First-principles data

Q: What does rev-vdW-DF2 give for triclinic SnHgAg2S2TeSe (P1)?
A: The average volume per atom is 27.5 Å³ per atom.

Task: estimate the r²SCAN result for GaAl4N5 (Immm).
Answer: electron band mass 0.55 m₀